| Compound | Symmetry | Functional | Compression modulus [GPa] |
|---|---|---|---|
| TaMn intermetallic | Pm-3m | PBEsol | 260 |
| Bi16Ni7MoO48 | C2/m | r2SCAN+U | 143 |
| Y2SiTe | R-3m | r2SCAN+rVV10 | 65 |
| strontium chromium hafnium oxide Sr24CrHf3O32 | P4/mmm | r²SCAN | 95 |
| vanadium nitride V8N | C2/m | r²SCAN | 210 |
| BaLa5Te8 | I-4 | PBEsol | 54 |
| praseodymium copper sulfide PrCuS2 | P21/c | r²SCAN | 78 |
| cobalt indium vanadium oxide CoIn7V8O28 | P1 | r2SCAN+U | 123 |